Simulation summary

Zr₅Si₂Sb₂ in Cmce; r²SCAN (remark: metallic, and in good metals electrons carry most of the heat); B/G ratio 3.77; P-wave velocity VP 4.91 km/s; speed of sound (transverse waves) 2.17 km/s; average sound velocity 2.45 km/s; Debye temperature (ΘD) 265 K; amorphous limit of the lattice thermal conductivity 0.68 W/m-K